Within PBEsol, MgPtMnO$_{4}$ (magnesium platinum manganese oxide) [Imma, orthorhombic] (spins ferromagnetic) is found to have a highest spin moment of any atom of 3.548 μ_B.
Within MS2, the Ni-Cu compound NiCu [P4/mmm, tetragonal] (on the lattice of AuCu) is found to have a total magnetic moment per atom of 0.43 μ_B/atom.
Within PBE, Sb$_{3}$AlAs$_{4}$ [Pmm2, orthorhombic] is found to have a volumetric mass density of 5.698 g/cm3, a ⟨d$_{NN}$⟩ of 2.650 Å, a lattice parameter along the a axis of 4.057 Å, a b of 11.29 Å, a cell parameter along the c axis of 4.403 Å and a mean distance d$_{avg}$ of the 4 nearest atoms from the Sb site of 2.828 Å.
TiAlNb5Ru7 [Amm2] was studied in LDA, where its calculated VBM–CBM gap equals 0.00 eV.
Within PBEsol, TiVC$_{2}$ (titanium vanadium carbide) [P4/mmm, tetragonal] is found to have a bulk elastic modulus of 296 GPa.
Within PW91, HfSnTe2Se2 [C2] (+1.5% strain applied along the [100] axis) is found to have a strain energy of 0.145 meV per atom and a σ$_{uniaxial}$ (tensile > 0) of 0.134 GPa.
YAgTi$_{2}$O$_{6}$ (yttrium silver titanium oxide) [I$\bar{4}$2m, tetragonal] was studied in r2SCAN, where its calculated minimum direct band gap equals 1.786 eV.
BaCo$_{2}$ZrO$_{6}$ (barium cobalt zirconium oxide) [P4/mmm, tetragonal] was studied in WC (remark: doubtful), where its average DOS within approximately ±0.2 eV of the Fermi level equals 0.454 states/eV per atom.
Within PBE, HfNbPtSe6 [P3m1] (remark: doubtful: it includes the strain energy of another functional's geometry) is found to have an E$_{form}$ of -0.83 eV per atom.
LiVO2 [I41/amd] (+2.4% uniaxial strain along [110], other dimensions held) was studied in MACE-MPA-0 (machine-learned potential), where its strain energy equals 2.216 meV per atom and its σ$_{uniaxial}$ (tensile > 0) equals 2.907 GPa.
Within PBEsol, the Co-Ni-Cu compound CoNi$_{4}$Cu$_{5}$ [P$\bar{6}$m2, hexagonal] is found to have a mean atomic volume of 10.8 Å^3/atom.
PtPdSi2 [Pmn21] was studied in PET-OMat-S (machine-learned potential), where its bulk elastic modulus equals 158 GPa.